[PBEsol] amorphous SiO₂ with 4.1 OH/nm², band of the umbrella of CH3 bonded to O (3 modes per cell) at the reacting site before the step O-H* + O-Hf(OMe)3* → (O)2Hf(OMe)2* + MeOH (earlier: Hf(OMe)4 monomer binds at O-H and loses OMe as MeOH), lateral cell size 1.5 nm² (remark: not checked against measurements; one small patch, and a learned potential made the glass): out-of-plane IR intensity per cell = 0.2 km/mol